First-principles data

AgNbF6 (space group P-31c) was studied in DFT (r2SCAN), where its 4d-projected electron count per Ag site in the occupied bands equals 9.9, its DOS-weighted average of E − E_VBM over occupied Ag 4d states equals -0.51 eV, its 4d-projected electron count per Nb site in the occupied bands equals 2.2, its DOS-weighted average of E − E_VBM over occupied Nb 4d states equals -5.77 eV, its 2p-projected electron count per F site in the occupied bands equals 5.5 and its DOS-weighted average of E − E_VBM over occupied F 2p states equals -4.28 eV.

Within DFT (r2SCAN), BLa2Pd8 (space group Amm2) is found to have a 5d-projected electron count per La site in the occupied bands of 1.9, a barycentre of the filled part of the La 5d band referenced to the Fermi energy of -2.88 eV, a 4f-projected electron count per La site in the occupied bands of 0.2, a barycentre of the filled part of the La 4f band referenced to the Fermi energy of -2.30 eV, a 4d-projected electron count per Pd site in the occupied bands of 9.3 and a barycentre of the filled part of the Pd 4d band referenced to the Fermi energy of -2.92 eV.

Within DFT (r2SCAN), Ca3Zn3In8 (space group Immm) is found to have a 3d-projected electron count per Zn site in the occupied bands of 10, a barycentre of the filled part of the Zn 3d band referenced to the Fermi energy of -7.78 eV, a 5s-projected electron count per In site in the occupied bands of 1.2, a barycentre of the filled part of the In 5s band referenced to the Fermi energy of -5.76 eV, a 5p-projected electron count per In site in the occupied bands of 2.5 and a barycentre of the filled part of the In 5p band referenced to the Fermi energy of -3.00 eV.

Within DFT (r2SCAN), Ge2Rh4V (space group R-3m) is found to have a 4p-projected electron count per Ge site in the occupied bands of 2.8 and a barycentre of the filled part of the Ge 4p band referenced to the Fermi energy of -4.62 eV.